First-principles data

With r2SCAN meta-GGA, we obtain for migration of the hydrogen interstitial in HfB2 (hafnium diboride) (space group P6/mmm) (highest TS for 2D diffusion in the (001) plane, H coordination: 2 B) a shortest H-B interatomic distance of 1.33 Å, a separation of the hydrogen atom from the closest ideal H-neighboring boron lattice site of 1.22 Å and a jump length of H of 1.01 Å.